{"compound": "(010) orthorhombic Mg8Ag2In surface", "space_group": "Imm2", "system": "7.1 Å thick", "method": "DFT-r2SCAN", "average DOS within approximately ±0.2 eV of the Fermi level [states/eV per atom]": 0.321}